At the r²SCAN+rVV10 level, triclinic C4H8N2O2S in P-1 shows an elastic tensor component C11 of 20.9 GPa, an elastic tensor component C12 of 13.6 GPa, an elastic tensor component C13 of 12.7 GPa, an elastic tensor component C22 of 17.2 GPa, an elastic tensor component C23 of 8.5 GPa and an elastic tensor component C33 of 29.0 GPa.